bare Ru(0001), C atom (bonded to 3 H and N; one of 8 alike) of intact adsorbed Ta(NMe2)5, coverage 0.99 per nm² / RPBE ΔSCF on r²SCAN+rVV10 geometries (remark: not checked against measurements; at best metastable, as a reacted form is lower) / core-level C 1s binding-energy shift (relative to C bonded to 3 H and N in gaseous Ta(NMe2)5, after adding the adsorbate-free surface's work function) -0.19 eV
O(2×1)/Mo(110) with threefold-hollow adsorption at θ_O = 0.5, C atom (bonded to H and 2 C, and to 2 Mo of the surface) of intact adsorbed MgCp2, adsorbed at an areal density of 0.89/nm² / RPBE ΔSCF on r²SCAN+rVV10 geometries (remark: not checked against measurements; partly dissociated, with a bond stretched by over 18%) / core-level C 1s binding-energy shift (relative to C bonded to H, 2 C and Mg in gaseous MgCp2, after adding the adsorbate-free surface's work function) -0.87 eV
diamond cubic Si (space group Fd-3m), As on Si's site next to interstitial C, charge -1, atom: C with 2 Si at 1.81 to 1.82 Å and 1 As at 1.88 Å, part of the defect / PBEsol ΔSCF on r²SCAN geometries (remark: such values missed their lab check; one k-point can split like atoms by about 0.3 eV) / core-level C 1s binding-energy shift (relative to C on Si's site at charge 0) -2.32 eV
a-SiO2 (4.1 OH/nm²), C atom (in C5H13O2Si; bonded to 3 H and C) of the adsorbed product of the step O-H* + Si(nPr)(OMe)3 → O-Si(nPr)(OMe)2* + MeOH, adsorbed at an areal density of 0.69/nm² / r²SCAN ΔSCF on r²SCAN+rVV10 geometries (remark: not checked against measurements; one small patch, and a learned potential made the glass; the surface is metastable, as it has a lower form; the product may have lower forms) / core-level C 1s binding-energy shift (relative to C bonded to 3 H and C in gaseous Si(nPr)(OMe)3) 0.27 eV / initial-state part of the C 1s shift (relative to C bonded to 3 H and C in gaseous Si(nPr)(OMe)3) 0.69 eV / final-state (screening) part of the C 1s shift (relative to C bonded to 3 H and C in gaseous Si(nPr)(OMe)3) -0.42 eV
hydroxylated monoclinic HfO2(-111) surface (2.3 terminal OH/nm², 2.3 bridging OH/nm²), C atom (in C3H9HfO3; bonded to 3 H and O; one of 3 alike) of the adsorbed product of the step O-H* + Hf(OMe)4 → O-Hf(OMe)3* + MeOH, adsorbed at an areal density of 0.76/nm² / r²SCAN ΔSCF on r²SCAN+rVV10 geometries (remark: not checked against measurements; the product may have lower forms) / core-level C 1s binding-energy shift (relative to C bonded to 3 H and O in gaseous Hf(OMe)4) 0.00 eV / initial-state part of the C 1s shift (relative to C bonded to 3 H and O in gaseous Hf(OMe)4) 0.82 eV / final-state (screening) part of the C 1s shift (relative to C bonded to 3 H and O in gaseous Hf(OMe)4) -0.82 eV
bare, unpassivated (-111) surface of the monoclinic polymorph of ZrO2, C atom (in C6H18HfN3; bonded to 3 H and N; one of 6 alike) of the adsorbed product of the step Hf(NMe2)4 → Hf(NMe2)3* + NMe2*, adsorbed at an areal density of 0.75/nm² / HSE06 ΔSCF on r²SCAN+rVV10 geometries (remark: not checked against measurements; the product may have lower forms) / core-level C 1s binding-energy shift (relative to C bonded to 3 H and N in gaseous Hf(NMe2)4) -0.21 eV
pristine surface of amorphous Al2O3, C atom (in C2H6Al; bonded to 3 H and Al, and to Al of the surface) of reacted AlMe3 (split into C2H6Al (on Al and O) and CH3 (on Al)), adsorbed at an areal density of 0.90/nm² / HSE06 ΔSCF on r²SCAN+rVV10 geometries (remark: not checked against measurements; one small patch, and a learned potential made the glass; other products may be lower) / core-level C 1s binding-energy shift (relative to C bonded to 3 H and Al in gaseous AlMe3) 1.17 eV
clean (111) surface of iridium, C atom (bonded to 3 H and Al, and to Ir of the surface) of intact adsorbed AlMeCl2, adsorbed at an areal density of 0.98/nm² / RPBE ΔSCF on r²SCAN+rVV10 geometries (remark: not checked against measurements) / core-level C 1s binding-energy shift (relative to C bonded to 3 H and Al in gaseous AlMeCl2, after adding the adsorbate-free surface's work function) -1.36 eV
SiO2 on the polar faces of 4H-SiC (model 2), C atom (bonded to 3 Si at 1.79 to 1.80 Å; 0.0 Å from the defect's centre; 0.8 Å into the 4H-SiC from the interface at the C face (000-1) of 4H-SiC) at a C dangling bond (backed by three Si) (charge -1; 0.8 Å into the 4H-SiC from the interface at the C face (000-1) of 4H-SiC) in a stack / PBEsol ΔSCF on HSE06 geometries (remark: atoms' shifts narrowly missed their lab check; one small model of the interface) / core-level C 1s binding-energy shift (relative to the same atom without the defect) -2.08 eV / initial-state part of the C 1s shift (relative to the same atom without the defect) -1.63 eV / final-state (screening) part of the C 1s shift (relative to the same atom without the defect) -0.45 eV
bare W(110), C atom (in C2H6N; bonded to 3 H and N; one of 2 alike) of reacted Ta(NMe2)5 (split into C8H24N4Ta (on W) and C2H6N (on W)), coverage 0.88 per nm² / PBEsol ΔSCF on r²SCAN+rVV10 geometries (remark: not checked against measurements; other products may be lower) / core-level C 1s binding-energy shift (relative to C bonded to 3 H and N in gaseous Ta(NMe2)5, after adding the adsorbate-free surface's work function) -0.38 eV